Computed values

| Crystal | System | Functional | Remark | Electronic reaction energy ΔEr [eV] | Gibbs free energy of reaction at 200 °C and 1 bar partial pressure of each gas [eV] | Gibbs free energy of reaction at 300 °C and 1 bar partial pressure of each gas [eV] | Gibbs free energy of reaction at 400 °C and 1 bar partial pressure of each gas [eV] |
|---|---|---|---|---|---|---|---|
| reaction Rh(EtCp)(cod)(g) + 30 H2O(g) → Rh(s) + 15 CO2(g) + 81/2 H2(g) | cod: 1,5-cyclooctadiene | rev-vdW-DF2 | this method missed its lab check, putting depositions too far uphill | 14.74 | -5.23 | -7.89 | -10.66 |
| reaction MoOCl3(g) + 8/3 SiH(CH3)3(g) → Mo(s) + 7/3 SiCl(CH3)3(g) + 1/3 SiCl2(g) + CO(g) + 17/6 H2(g) | - | RPBE//rev-vdW-DF2 | this method missed its lab check, putting depositions too far uphill | 0.92 | -0.88 | -1.18 | -1.48 |
| net deposition reaction NbCl5 (g) + 13⁄12 Si3H8 (g) -> NbSi2 (s) + 5⁄4 SiCl4 (g) + 13⁄3 H2 (g) | - | rev-vdW-DF2 | this method missed its lab check, putting depositions too far uphill | -2.62 | -4.23 | -4.53 | -4.83 |
| reaction Co(tmeda)Cl2(g) + 1/2 SiH2I2(g) → Co(s) + tmeda(g) + 1/2 SiCl2(g) + 1/2 I2(g) + HCl(g) | tmeda: tetramethylethylenediamine | r2SCAN+rVV10//rev-vdW-DF2 | this method missed its lab check, putting depositions too far uphill | 2.27 | 1.16 | 0.96 | 0.76 |
| reaction Ru(Me-amd)2(CO)2(g) + 2 AlH3(N(CH3)3)(g) → Ru(s) + 2 AlH2(Me-amd)(g) + 2 N(CH3)3(g) + 2 CO(g) + H2(g) | Me-amd: N,N'-dimethylacetamidinate | r2SCAN+rVV10//rev-vdW-DF2 | this method missed its lab check, putting depositions too far uphill | 0.80 | -2.28 | -2.86 | -3.43 |
| reaction Mo((CH3)3CN)2(N(CH3)2)2(g) + 2 SiCl4(g) + 5 H2(g) → MoSi2(s) + 2 CH3C(CH2)CH3(g) + 2 CH3NCH2(g) + 8 HCl(g) + 2 NH3(g) | - | rev-vdW-DF2 | this method missed its lab check, putting depositions too far uphill | 6.78 | 1.95 | 0.97 | 0.00 |
| reaction Ti(N(CH3)2)4(g) + 3 [Al(CH3)2Cl]2(g) + 5/2 H2(g) → Al3Ti(s) + 3 Al(CH3)Cl2(g) + 4 CH3NCH2(g) + 9 CH4(g) | - | optB88-vdW//rev-vdW-DF2 | this method missed its lab check, putting depositions too far uphill | 4.20 | -1.92 | -3.16 | -4.37 |
| reaction 3 MoBr4(g) + 1/2 Si2Cl6(g) + 15/2 H2(g) → Mo3Si(s) + 12 HBr(g) + 3 HCl(g) | - | rev-vdW-DF2 | this method missed its lab check, putting depositions too far uphill | 3.40 | 0.74 | 0.21 | -0.29 |
| reaction Ir(acac)(CO)2(g) + 12 N2O(g) → Ir(s) + 7 CO2(g) + 3/2 H2(g) + 12 N2(g) + 2 H2O(g) | acac: acetylacetonate | RPBE//rev-vdW-DF2 | this method missed its lab check, putting depositions too far uphill | -29.31 | -36.51 | -37.83 | -39.18 |
| reaction Ru(Me-amd)2(CO)2(g) + 6 Al(CH3)3(g) → RuAl6(s) + 2 CH3CHNCH3(g) + CH2NH(g) + HCN(g) + 2 CO(g) + 18 CH3(g) | Me-amd: N,N'-dimethylacetamidinate | RPBE//rev-vdW-DF2 | this method missed its lab check, putting depositions too far uphill | 31.30 | 18.34 | 16.04 | 13.77 |
| reaction Ti(N(CH3)2)4(g) + Al(CH3)3(g) + 7/2 H2(g) → TiAl(s) + 4 HN(CH3)2(g) + 3 CH4(g) | - | RPBE//rev-vdW-DF2 | this method missed its lab check, putting depositions too far uphill | -1.87 | -2.10 | -2.27 | -2.43 |
| reaction Sc(Me-amd)Cp2(g) + 3 AlH3(N(CH3)3)(g) → Al3Sc(s) + 12/5 CpH(g) + 3 N(CH3)3(g) + 2 HCN(g) + 29/5 H2(g) | Me-amd: N,N'-dimethylacetamidinate | rev-vdW-DF2 | this method missed its lab check, putting depositions too far uphill | 6.52 | 0.03 | -1.16 | -2.36 |
| reaction Ni(tmeda)Cl2(g) + 2 SiH2I2(g) → NiSi(s) + tmeda(g) + SiCl2(g) + 2 H2(g) + 2 I2(g) | tmeda: tetramethylethylenediamine | RPBE//rev-vdW-DF2 | this method missed its lab check, putting depositions too far uphill | 1.90 | -0.24 | -0.63 | -1.03 |
| the reaction Co(iPr-dad)2(g) + Al(C2H5)3(g) → CoAl(s) + 9 C2H4(g) + 4 HCN(g) + 7/2 H2(g) | iPr-dad: 1,4-diisopropyl-1,4-diazabutadiene | RPBE//rev-vdW-DF2 | this method missed its lab check, putting depositions too far uphill | 8.93 | -3.16 | -5.33 | -7.48 |
| reaction Co(Me-amd)2(g) + 4 SiH3Cl(g) → CoSi2(s) + HMe-amd(g) + CH3NCNCH3(g) + 2 SiCl2(g) + 1/2 C2H4(g) + 6 H2(g) | HMe-amd: N,N'-dimethylacetamidine, Me-amd: N,N'-dimethylacetamidinate | r2SCAN+rVV10//rev-vdW-DF2 | this method missed its lab check, putting depositions too far uphill | 2.32 | -1.21 | -1.87 | -2.53 |
| the reaction Ir(acac)(CO)2(g) → Ir(s) + 13/4 C(s) + 2 CO2(g) + 7/4 CH4(g) | acac: acetylacetonate | r2SCAN+rVV10//rev-vdW-DF2 | this method missed its lab check, putting depositions too far uphill | -2.59 | -4.23 | -4.54 | -4.84 |
| reaction 2 Co(Me-amd)2(g) + 11 AlH3(N(CH3)3)(g) → Co2Al9(s) + 2 AlH2(Me-amd)(g) + 11 N(CH3)3(g) + 2 CH3CN(g) + 2 HCN(g) + 31/2 H2(g) + 2 CH4(g) | Me-amd: N,N'-dimethylacetamidinate | optB88-vdW//rev-vdW-DF2 | this method missed its lab check, putting depositions too far uphill | -1.65 | -15.71 | -18.35 | -21.01 |
| the reaction Ni(CH2CHCH2)Cp(g) + 2 SiH4(g) → NiSi2(s) + 4 C2H2(g) + 5 H2(g) | - | RPBE//rev-vdW-DF2 | this method missed its lab check, putting depositions too far uphill | 6.56 | 2.03 | 1.21 | 0.38 |
| reaction 3 Ir(acac)3(g) + 7/2 H2(g) + 5 SiH4(g) → Ir3Si5(s) + 9 CH3CHCH2(g) + 9 CH2CO(g) + 9 H2O(g) | acac: acetylacetonate | r2SCAN+rVV10//rev-vdW-DF2 | this method missed its lab check, putting depositions too far uphill | 3.00 | -10.24 | -13.07 | -15.85 |
| reaction Ir(EtCp)(cod)(g) + SiHCl3(g) + 7/2 H2(g) → IrSi(s) + cyclo[C(CHCH3)CHCHCHCH](g) + 2 C2H4(g) + C2H2(g) + 2 CH4(g) + 3 HCl(g) | cod: 1,5-cyclooctadiene | RPBE//rev-vdW-DF2 | this method missed its lab check, putting depositions too far uphill | 1.55 | -1.70 | -2.38 | -3.05 |